Computed values

Task: estimate the ωB97M-V/C-PCM//B3LYP-D4 result for aqueous-phase scission of the silicon–oxygen bond in Si(OSiH3)F2-OSiH3 (a molecular model for SiO2) by the OH⁻ ion (6 added explicit waters, c(etchant) = 1 mol/L, along the associative path) (remark: this method missed its lab check; in ωB97M-V/SMD it lies below a neighboring minimum, so is no barrier from that side).
Answer: Gibbs energy of the fifth transition state relative to the separated reactants (Si-O breaks, 25 °C) 6.7 kJ/mol